DFT results

Q: What does HSE06 give for magnesium thallium zinc fluoride (MgTl2ZnF6) [P4/mmm]?
A: The calculated widest gap near the Fermi level is 4.925 eV and the calculated gap between filled and empty levels is 4.925 eV.

Q: What does r2SCAN give for intermetallic NiAu4Zn3 [P4/mmm]?
A: The formation energy is -0.14 eV/atom.